Simulation summary

the 180° domain wall on (010) in polar orthorhombic (Pca21) Hf0.5Zr0.5O2, with the tetragonal pattern reversed and the polar layers in register, which is locally Pbca, cations ordered in planes that alternate along c, at +1% biaxial strain across the polar axis / r2SCAN (remark: not checked against measurements) / areal energy density of the domain wall 5.1 mJ/m² / collective domain-wall motion barrier (one step, O crossing the cation plane) 229.0 mJ/m² / ΔP across the wall, with O crossing the cation plane 140.5 μC/cm²
BaNi2Si2 in Cmcm, r2SCAN structure, axes b < a < c / LAK + Boltzmann transport with a constant mean free path (remark: the same calculation in r2SCAN missed its lab check; the mean Hall coefficient's sign depends on the scattering that is assumed) / initial slope dρ_H/dB of the ordinary Hall resistivity for B ∥ a at 295 K (negative if electron-like) -0.293 ×10⁻¹⁰ m³/C / ordinary low-field Hall coefficient RH for B ∥ b at 295 K (negative for electrons) 5.41 ×10⁻¹⁰ m³/C / low-field ordinary Hall coefficient RH at 295 K for B ∥ c -7.02 ×10⁻¹⁰ m³/C / orientation-averaged normal Hall coefficient at 295 K (low field, negative for n-type conduction) -0.635 ×10⁻¹⁰ m³/C
a-Al₂O₃ (7.2 OH/nm²), reaction O-H* + MoOCl4 → O-MoOCl3* + HCl at a full inhibitor layer of aniline (bound by aniline + OH* → C6H6N* + H2O; 4.5 per nm²), supercell area 1.11 nm², p_gas = 10 Pa / transition-state theory on HSE06-D3(BJ)//r²SCAN+rVV10 (remark: not checked against measurements; from a constrained structure, not a true saddle; its electronic state is in doubt; one patch of a glass that a learned potential made; the adsorbed precursor is ionized, so this holds only at about one per cell; the slab has a lower form; with estimated vibrations) / Arrhenius activation energy of the reaction from the adsorbed state at 400 °C 2.86 eV / log10[k(400 °C)/s⁻¹] for the adsorbed precursor state reacting -9.4
bare Co(0001), ordered monolayer of the phosphonic acid C11H25O4P (R-PO(OH)2 → RPO3H* + ½ H2, R = 11-hydroxyundecyl) / optB88-vdW on rev-vdW-DF2 geometries (remark: not checked against measurements; a small difference, which magnifies errors) / reaction energy per additional molecule as coverage goes from 3.17 to 3.81 nm⁻² (negative if favourable) -3.2 eV / reaction energy per additional molecule as coverage goes from 3.81 to 4.76 nm⁻² (negative if favourable) -3.3 eV